formula, space group, case, theory, remark, result
rhombohedral ZrW3CrN5, R3m, on the lattice of ZrNb3CrN5, DFT (PBEsol), doubtful, electronic DOS in a window of about ±0.2 eV centered on the Fermi energy 0.352 states/eV per atom
Hf3SSeTe4, P3m1, -, HSE06+D3(BJ), -, electronic DOS in a window of about ±0.2 eV centered on the Fermi energy 0.089 states/eV per atom
monoclinic Mo5Ni2, C2/m, at 3 GPa, DFT (PBEsol), -, electronic DOS in a window of about ±0.2 eV centered on the Fermi energy 0.818 states/eV per atom
Ti5Pd, P4/mmm, "+1.6% uniaxial strain along [001], other dimensions held", DFT (PBEsol), -, electronic DOS in a window of about ±0.2 eV centered on the Fermi energy 1.257 states/eV per atom; E(ε) − E(0) 1.513 meV/atom; uniaxial stress σ (positive in tension) 2.605 GPa
Ni2Cu, P-3m1, +1.5% biaxial strain in the (0001) plane, DFT (PBEsol), -, "electronic DOS in a window of about ±0.2 eV centered on the Fermi energy 1.390 states/eV per atom; mean magnitude of the group velocity on the Fermi surface 2.394 10⁵ m/s; spin polarisation in the vicinity of the Fermi level -69.07 %; maximum site-projected spin moment 0.448 μB; E_MCA (positive: easy axis, negative: easy plane) -0.070 meV/atom; magnetocrystalline anisotropy energy density (positive for an easy axis) -1.035 MJ/m³"
tetragonal Ag4Al3, I4mm, +2.4% biaxial strain in the (001) plane, DFT (PBEsol), -, electronic DOS in a window of about ±0.2 eV centered on the Fermi energy 0.402 states/eV per atom; avg. in-plane stress (+ = tension) 1.408 GPa
cubic MgTaCu4, F-43m, -, rSCAN, -, electronic DOS in a window of about ±0.2 eV centered on the Fermi energy 0.633 states/eV per atom
monoclinic HfSnTe4, C2/m, -, DFT-LDA, doubtful, electronic DOS in a window of about ±0.2 eV centered on the Fermi energy 0.402 states/eV per atom
tetragonal MnCu5As, P4/mmm, -, PBEsol+SOC, -, electronic DOS in a window of about ±0.2 eV centered on the Fermi energy 0.541 states/eV per atom; maximum site-projected spin moment 3.713 μB; magnitude of the largest atomic orbital magnetic moment 0.006 μB
InTe2, P-3m1, -0.5% biaxial strain in the (10-10) plane, EV93, -, electronic DOS in a window of about ±0.2 eV centered on the Fermi energy 0.589 states/eV per atom; mean magnitude of the group velocity on the Fermi surface 7.005 10⁵ m/s
rhombohedral Mg2InN, R-3m, -, r2SCAN+SOC, -, electronic DOS in a window of about ±0.2 eV centered on the Fermi energy 0.199 states/eV per atom; mean magnitude of the group velocity on the Fermi surface 7.038 10⁵ m/s
monoclinic ZrTiSe4, P2/m, -2% biaxial strain in the (001) plane, mBEEF, -, electronic DOS in a window of about ±0.2 eV centered on the Fermi energy 0.085 states/eV per atom
Mn6O, P-31m, -, vdW-DF3-opt1, -, electronic DOS in a window of about ±0.2 eV centered on the Fermi energy 1.120 states/eV per atom
LaNiAs2, P4/nmm, -, r2SCAN+SOC, -, electronic DOS in a window of about ±0.2 eV centered on the Fermi energy 0.724 states/eV per atom
CdPbSeTe, P4/nmm, on the lattice of CdHgSeTe, LAK, -, electronic DOS in a window of about ±0.2 eV centered on the Fermi energy 0.156 states/eV per atom
tetragonal Nb5V2, I4/mmm, -3.6% biaxial strain in the (001) plane, v2-sregTM, "doubtful: the average over energy may be far from the value at the Fermi level itself, and can even change the other way", electronic DOS in a window of about ±0.2 eV centered on the Fermi energy 1.478 states/eV per atom